Calculated properties

Ru_Al at the (112)[1-10] symmetric tilt grain boundary in θ-CuAl2, Al-site substitution, d = 0.9 Å from the GB plane, GB area per solute 0.83 nm²
functional: DFT (r2SCAN)
remark: not checked against measurements; a lower, rearranged form isn't counted
solute segregation energy, referenced to a substitutional site in bulk CuAl2 (negative values favour segregation): -0.98 eV